{"formula": "ZrPtSi (zirconium platinum silicide)", "sg": "No. 62", "case": "Zn_{Pt}, 1-in-8 replacement", "xc": "PBE", "remark": "doubtful", "substitution energy [eV]": 1.98}
{"formula": "AlIn5As4P2", "sg": "No. 25", "case": "Si_{In} (site 2 of 3), 1-in-10 replacement", "xc": "PBEsol", "remark": "doubtful", "substitution energy [eV]": 0.87}
{"formula": "Pb3ZrTi2O9 (lead zirconium titanium oxide)", "sg": "No. 6", "case": "Sb_{Pb} (4-fold site), 1-in-6 replacement", "xc": "PBEsol", "substitution energy [eV]": 1.19}
{"formula": "In3GaAlSb5 (indium gallium aluminum antimonide)", "sg": "No. 160", "case": "Hf_{In} (site 2 of 3), 1-in-12 replacement", "xc": "r2SCAN+rVV10", "remark": "doubtful: it includes the strain energy of another functional's geometry", "substitution energy [eV]": 1.11}
{"formula": "InGaS2", "sg": "P63mc", "case": "Co substituting for In, 1 in 8", "xc": "LDA", "remark": "doubtful: it includes the strain energy of another functional's geometry", "substitution energy [eV]": 2.04}
{"formula": "AlIn2As2Sb", "sg": "No. 156", "case": "Si_{Al}, 1-in-4 replacement", "xc": "AM05", "remark": "doubtful: it includes the strain energy of another functional's geometry", "substitution energy [eV]": 1.39}
{"formula": "CuLi5O2S", "sg": "No. 123", "case": "As_{S}, 1-in-4 replacement", "xc": "PBE", "substitution energy [eV]": 3.11}
{"formula": "LaTa3O9 (lanthanum tantalum oxide)", "sg": "No. 12", "case": "Cl_{O} (site 2 of 7), 1-in-18 replacement", "xc": "r²SCAN", "remark": "doubtful: it includes the strain energy of another functional's geometry", "substitution energy [eV]": 3.54}
{"formula": "rutile ZnF2", "sg": "P42/mnm", "case": "Al substituting for Zn, 1 in 8", "xc": "r²SCAN", "remark": "doubtful", "substitution energy [eV]": -2.01}
{"formula": "Al2PAs", "sg": "R3m", "case": "S substituting for As, under +1.5% of biaxial strain in the (0001) plane ({111} on the underlying cubic axes), 1 in 7", "xc": "PBEsol", "substitution energy [eV]": -0.06}
{"formula": "Ta3Nb2VC3 (tantalum niobium vanadium carbide)", "sg": "No. 156", "case": "Hf_{Nb} (site 1 of 2), 1-in-8 replacement", "xc": "PBEsol", "substitution energy [eV]": -0.03}
{"formula": "MgZnO2", "sg": "P-6m2", "case": "F substituting for O (next to 3 Mg and 2 Zn), 1 in 16", "xc": "PBEsol", "substitution energy [eV]": 0.47}
{"formula": "Al3PAs2", "sg": "No. 44", "case": "Te_{P}, 1-in-5 replacement", "xc": "LDA", "substitution energy [eV]": 1.33}
{"formula": "Ge3Si3N8", "sg": "No. 44", "case": "O_{N} (site 4 of 4), 1-in-16 replacement", "xc": "r²SCAN", "substitution energy [eV]": -0.34}
{"formula": "Na2TaO3 (sodium tantalum oxide)", "sg": "No. 12", "case": "Cd_{Na} (site 2 of 3), 1-in-12 replacement", "xc": "PBEsol", "substitution energy [eV]": 3.47}
{"formula": "Y3SiN4Br", "sg": "No. 215", "case": "In_{Y}, 1-in-12 replacement", "xc": "MACE-MPA-0 (machine-learned potential)", "substitution energy [eV]": 4.05}
{"formula": "NbSiC2", "sg": "No. 156", "case": "Sc_{Nb} (site 2 of 2), 1-in-8 replacement", "xc": "r2SCAN+D3(BJ)-ATM", "substitution energy [eV]": -0.13}
{"formula": "GaAl2Sb3", "sg": "Imm2", "case": "Sn substituting for Sb (next to 2 Al and 2 Ga), 1 in 15", "xc": "PBEsol", "substitution energy [eV]": 0.83}
{"formula": "CaAgP (calcium silver phosphide)", "sg": "No. 189", "case": "Zn_{Ag}, 1-in-9 replacement", "xc": "PBE", "remark": "doubtful: it includes the strain energy of another functional's geometry", "substitution energy [eV]": 0.68}
{"formula": "Ta3WMo3", "sg": "R3m", "case": "Ti substituting for Ta (site 3 of 3), under -2.25% of biaxial strain in the (0001) plane, 1 in 12", "xc": "PBEsol", "substitution energy [eV]": -0.04}
{"formula": "Mg2GeSiO6", "sg": "No. 146", "case": "In_{Si}, 1-in-4 replacement", "xc": "PBE+D3(BJ)", "remark": "doubtful: it includes the strain energy of another functional's geometry", "substitution energy [eV]": 6.30}
{"formula": "MgCuO2 (magnesium copper oxide)", "sg": "No. 11", "case": "In_{Cu} (site 2 of 2), 1-in-8 replacement", "xc": "PBEsol", "remark": "doubtful", "substitution energy [eV]": -1.83}
{"formula": "CdZn2S3 (cadmium zinc sulfide)", "sg": "No. 156", "case": "Cu_{Cd}, 1-in-4 replacement", "xc": "PBEsol+D3", "remark": "doubtful: it includes the strain energy of another functional's geometry", "substitution energy [eV]": 1.05}
{"formula": "Mg4TeSe3", "sg": "No. 160", "case": "Br_{Se} (site 1 of 3), biaxially strained by -3% in the ordered crystal's own (0001) plane, 1 out of 12", "xc": "SevenNet-l3i5 (machine-learned potential)", "substitution energy [eV]": 0.23}